Simulation summary

| Formula | Space group | System | Method | Average displacement of first-nearest-neighbor atoms away from the defect site [angstrom] | Displacement d_max of the most displaced host atom [angstrom] |
|---|---|---|---|---|---|
| CuAu-ordered GaAlN2 | - | neutral N vacancy defect (Vac_N), simulation box of 32 atoms | GGA-PBE | -0.037 | 0.104 |
| monoclinic ScGa3O6 | Cm | neutral O vacancy defect (Vac_O) (next to 2 Ga and 1 Sc), simulation box of 30 atoms | GGA-PBE | -0.056 | 0.569 |
| orthorhombic W2SSe3 | Pmn2_1 | neutral Se vacancy defect (Vac_Se) (site 2 of 3), simulation box of 24 atoms | r2SCAN+D3(BJ) | -0.080 | 0.132 |
| cubic LiAlCo4Se8 | F-43m | neutral Li-on-Co antisite defect (Li_Co), simulation box of 28 atoms | GGA-PBEsol | 0.174 | 0.337 |